sapphire (alumina), substitutional Be impurity at the Al site, charge 0, spin 1/2, about C1 symmetry, nucleus: Be with 3 O at 1.59 to 1.61 Å, part of the defect, 2.74 Å from the atom with the most spin by HSE06 -> smallest in absolute value of the three ⁹Be principal hyperfine couplings -0.52 MHz, principal hyperfine value of Be-9, middle in magnitude 0.75 MHz, largest in absolute value of the three ⁹Be principal hyperfine couplings 0.83 MHz